First-principles data

r²SCAN+rVV10 predicts that a free-standing (-111) film of 8 cation layers cut from monoclinic (P21/c) ZrO2 (in-plane lattice relaxed, with areas as cut, bare) (remark: this method missed its lab check) has a cation layer 1–2 spacing change vs. bulk (layer 1 at surface, avg. of both sides) of 0.8 %, a cation layer 2–3 spacing change vs. bulk (layer 1 at surface, avg. of both sides) of 0.5 %, a cation layer 3–4 spacing change vs. bulk (layer 1 at surface, avg. of both sides) of 0.5 % and a cation layer 4–5 spacing change vs. bulk (layer 1 at surface, avg. of both sides) of 0.4 %. r²SCAN+rVV10 predicts that a free-standing HfO2 slab (parent phase: monoclinic P21/c, orientation: (111), cation layers: 5) (surface loading of 1 HCl for every 49 Å² of each face) (remark: not checked against measurements) has a cation layer 1–2 spacing change vs. bulk (layer 1 at surface, avg. of both sides) of 0.2 % and a cation layer 2–3 spacing change vs. bulk (layer 1 at surface, avg. of both sides) of 0.3 %. r²SCAN+rVV10 predicts that a free-standing (100) film of 8 cation layers cut from tetragonal (P42/nmc) Hf0.5Zr0.5O2 (indexed on a 3.6 × 3.6 × 5.2 Å cell, Hf and Zr in alternate planes, at +3% biaxial strain, bare) (remark: this method missed its lab check; it may have no barrier to the lower form; only metastable) has a cation layer 1–2 spacing change vs. bulk (layer 1 at surface, avg. of both sides) of -10.8 %, a cation layer 2–3 spacing change vs. bulk (layer 1 at surface, avg. of both sides) of 2.8 %, a cation layer 3–4 spacing change vs. bulk (layer 1 at surface, avg. of both sides) of -4.1 % and a cation layer 4–5 spacing change vs. bulk (layer 1 at surface, avg. of both sides) of 4.1 %.